{"formula": "Ca3PN", "sg": "Pm-3m", "case": "electrons", "xc": "r2SCAN + SOC", "absolute Seebeck coefficient S(T = 600 K) at doping level N = 1e+18 cm⁻³ [μV K⁻¹]": -535, "absolute Seebeck coefficient S(T = 600 K) at doping level N = 1e+19 cm⁻³ [μV K⁻¹]": -339, "absolute Seebeck coefficient S(T = 600 K) at doping level N = 1e+20 cm⁻³ [μV K⁻¹]": -158, "absolute Seebeck coefficient S(T = 600 K) at doping level N = 1e+21 cm⁻³ [μV K⁻¹]": -49}
{"formula": "tetragonal SrZrO3", "sg": "I4/mcm", "case": "holes", "xc": "r2SCAN + SOC", "absolute Seebeck coefficient S(T = 600 K) at doping level N = 1e+18 cm⁻³ [μV K⁻¹]": 845, "absolute Seebeck coefficient S(T = 600 K) at doping level N = 1e+19 cm⁻³ [μV K⁻¹]": 647, "absolute Seebeck coefficient S(T = 600 K) at doping level N = 1e+20 cm⁻³ [μV K⁻¹]": 449, "absolute Seebeck coefficient S(T = 600 K) at doping level N = 1e+21 cm⁻³ [μV K⁻¹]": 256}
{"formula": "AgH3C5O3S", "sg": "P-1", "case": "conduction-band electrons", "xc": "r2SCAN + SOC", "remark": "The electrons are so heavy that they may hop rather than move in bands, which the calculation assumes", "absolute Seebeck coefficient S(T = 600 K) at doping level N = 1e+18 cm⁻³ [μV K⁻¹]": -726, "absolute Seebeck coefficient S(T = 600 K) at doping level N = 1e+19 cm⁻³ [μV K⁻¹]": -527, "absolute Seebeck coefficient S(T = 600 K) at doping level N = 1e+20 cm⁻³ [μV K⁻¹]": -328, "absolute Seebeck coefficient S(T = 600 K) at doping level N = 1e+21 cm⁻³ [μV K⁻¹]": -123}
{"formula": "SrCa3Si2", "sg": "Pmc21", "case": "electrons", "xc": "HSE06 + SOC", "absolute Seebeck coefficient S(T = 600 K) at doping level N = 1e+18 cm⁻³ [μV K⁻¹]": -467, "absolute Seebeck coefficient S(T = 600 K) at doping level N = 1e+19 cm⁻³ [μV K⁻¹]": -276, "absolute Seebeck coefficient S(T = 600 K) at doping level N = 1e+20 cm⁻³ [μV K⁻¹]": -134, "absolute Seebeck coefficient S(T = 600 K) at doping level N = 1e+21 cm⁻³ [μV K⁻¹]": -76}
{"formula": "Sr3P3N7", "sg": "P2/c", "case": "holes", "xc": "r2SCAN + SOC", "absolute Seebeck coefficient S(T = 600 K) at doping level N = 1e+18 cm⁻³ [μV K⁻¹]": 723, "absolute Seebeck coefficient S(T = 600 K) at doping level N = 1e+19 cm⁻³ [μV K⁻¹]": 524, "absolute Seebeck coefficient S(T = 600 K) at doping level N = 1e+20 cm⁻³ [μV K⁻¹]": 326, "absolute Seebeck coefficient S(T = 600 K) at doping level N = 1e+21 cm⁻³ [μV K⁻¹]": 133}
{"formula": "Ca6HfO8", "sg": "Fm-3m", "case": "hole carriers", "xc": "HSE06 + SOC", "absolute Seebeck coefficient S(T = 600 K) at doping level N = 1e+18 cm⁻³ [μV K⁻¹]": 820, "absolute Seebeck coefficient S(T = 600 K) at doping level N = 1e+19 cm⁻³ [μV K⁻¹]": 622, "absolute Seebeck coefficient S(T = 600 K) at doping level N = 1e+20 cm⁻³ [μV K⁻¹]": 424, "absolute Seebeck coefficient S(T = 600 K) at doping level N = 1e+21 cm⁻³ [μV K⁻¹]": 230}
{"formula": "Ga3O14SbSi2Sr3", "sg": "P321", "case": "hole carriers", "xc": "r2SCAN + SOC", "remark": "The holes are so heavy that they may hop rather than move in bands, which the calculation assumes", "absolute Seebeck coefficient S(T = 600 K) at doping level N = 1e+18 cm⁻³ [μV K⁻¹]": 839, "absolute Seebeck coefficient S(T = 600 K) at doping level N = 1e+19 cm⁻³ [μV K⁻¹]": 641, "absolute Seebeck coefficient S(T = 600 K) at doping level N = 1e+20 cm⁻³ [μV K⁻¹]": 442, "absolute Seebeck coefficient S(T = 600 K) at doping level N = 1e+21 cm⁻³ [μV K⁻¹]": 244}
{"formula": "Lu2O3", "sg": "R-3c", "case": "holes", "xc": "r2SCAN + SOC", "absolute Seebeck coefficient S(T = 600 K) at doping level N = 1e+18 cm⁻³ [μV K⁻¹]": 792, "absolute Seebeck coefficient S(T = 600 K) at doping level N = 1e+19 cm⁻³ [μV K⁻¹]": 594, "absolute Seebeck coefficient S(T = 600 K) at doping level N = 1e+20 cm⁻³ [μV K⁻¹]": 398, "absolute Seebeck coefficient S(T = 600 K) at doping level N = 1e+21 cm⁻³ [μV K⁻¹]": 212}
{"formula": "LuRbS2", "sg": "R-3m", "case": "conduction-band electrons", "xc": "HSE06 + SOC", "absolute Seebeck coefficient S(T = 600 K) at doping level N = 1e+18 cm⁻³ [μV K⁻¹]": -611, "absolute Seebeck coefficient S(T = 600 K) at doping level N = 1e+19 cm⁻³ [μV K⁻¹]": -414, "absolute Seebeck coefficient S(T = 600 K) at doping level N = 1e+20 cm⁻³ [μV K⁻¹]": -222, "absolute Seebeck coefficient S(T = 600 K) at doping level N = 1e+21 cm⁻³ [μV K⁻¹]": -75}
{"formula": "Ag2TiF6", "sg": "P42/mnm", "case": "holes", "xc": "HSE06 + SOC", "remark": "The holes are so heavy that they may hop rather than move in bands, which the calculation assumes", "absolute Seebeck coefficient S(T = 600 K) at doping level N = 1e+18 cm⁻³ [μV K⁻¹]": 865, "absolute Seebeck coefficient S(T = 600 K) at doping level N = 1e+19 cm⁻³ [μV K⁻¹]": 666, "absolute Seebeck coefficient S(T = 600 K) at doping level N = 1e+20 cm⁻³ [μV K⁻¹]": 468, "absolute Seebeck coefficient S(T = 600 K) at doping level N = 1e+21 cm⁻³ [μV K⁻¹]": 270}
{"formula": "K2CuTaSe4", "sg": "Fddd", "case": "holes", "xc": "HSE06 + SOC", "absolute Seebeck coefficient S(T = 600 K) at doping level N = 1e+18 cm⁻³ [μV K⁻¹]": 722, "absolute Seebeck coefficient S(T = 600 K) at doping level N = 1e+19 cm⁻³ [μV K⁻¹]": 523, "absolute Seebeck coefficient S(T = 600 K) at doping level N = 1e+20 cm⁻³ [μV K⁻¹]": 327, "absolute Seebeck coefficient S(T = 600 K) at doping level N = 1e+21 cm⁻³ [μV K⁻¹]": 149}
{"formula": "monoclinic AgO", "case": "conduction-band electrons", "xc": "r2SCAN + SOC", "remark": "The undoped crystal's own electrons and holes change the coefficient by 10 μV/K or more up to 10¹⁹ per cm³ at 300 K, up to 10²⁰ at 600 K and up to 10²¹ at 900 K, and the second set's often at heavier doping and lower temperature too. Those values hang on the gap, and on giving electrons and holes the same relaxation time. r2SCAN usually makes a gap too narrow. HSE06 gives these bands a gap of 0.84 eV", "absolute Seebeck coefficient S(T = 600 K) at doping level N = 1e+18 cm⁻³ [μV K⁻¹]": -95, "absolute Seebeck coefficient S(T = 600 K) at doping level N = 1e+19 cm⁻³ [μV K⁻¹]": -110, "absolute Seebeck coefficient S(T = 600 K) at doping level N = 1e+20 cm⁻³ [μV K⁻¹]": -199, "absolute Seebeck coefficient S(T = 600 K) at doping level N = 1e+21 cm⁻³ [μV K⁻¹]": -120}
{"formula": "Sr7Sn(BO3)6", "sg": "R-3", "case": "holes", "xc": "HSE06 + SOC", "remark": "The holes are so heavy that they may hop rather than move in bands, which the calculation assumes", "absolute Seebeck coefficient S(T = 600 K) at doping level N = 1e+18 cm⁻³ [μV K⁻¹]": 838, "absolute Seebeck coefficient S(T = 600 K) at doping level N = 1e+19 cm⁻³ [μV K⁻¹]": 640, "absolute Seebeck coefficient S(T = 600 K) at doping level N = 1e+20 cm⁻³ [μV K⁻¹]": 442, "absolute Seebeck coefficient S(T = 600 K) at doping level N = 1e+21 cm⁻³ [μV K⁻¹]": 244}
{"formula": "BaCaN3Ta", "sg": "Cmcm", "case": "conduction-band electrons", "xc": "r2SCAN + SOC", "absolute Seebeck coefficient S(T = 600 K) at doping level N = 1e+18 cm⁻³ [μV K⁻¹]": -586, "absolute Seebeck coefficient S(T = 600 K) at doping level N = 1e+19 cm⁻³ [μV K⁻¹]": -389, "absolute Seebeck coefficient S(T = 600 K) at doping level N = 1e+20 cm⁻³ [μV K⁻¹]": -203, "absolute Seebeck coefficient S(T = 600 K) at doping level N = 1e+21 cm⁻³ [μV K⁻¹]": -71}
{"formula": "AlIn7P8", "sg": "F-43m", "case": "conduction-band electrons", "xc": "r2SCAN + SOC", "absolute Seebeck coefficient S(T = 600 K) at doping level N = 1e+18 cm⁻³ [μV K⁻¹]": -305, "absolute Seebeck coefficient S(T = 600 K) at doping level N = 1e+19 cm⁻³ [μV K⁻¹]": -133, "absolute Seebeck coefficient S(T = 600 K) at doping level N = 1e+20 cm⁻³ [μV K⁻¹]": -69}
{"formula": "N3TaZn2", "sg": "Cmc2_1", "case": "conduction-band electrons", "xc": "HSE06 + SOC", "absolute Seebeck coefficient S(T = 600 K) at doping level N = 1e+18 cm⁻³ [μV K⁻¹]": -575, "absolute Seebeck coefficient S(T = 600 K) at doping level N = 1e+19 cm⁻³ [μV K⁻¹]": -378, "absolute Seebeck coefficient S(T = 600 K) at doping level N = 1e+20 cm⁻³ [μV K⁻¹]": -196, "absolute Seebeck coefficient S(T = 600 K) at doping level N = 1e+21 cm⁻³ [μV K⁻¹]": -90}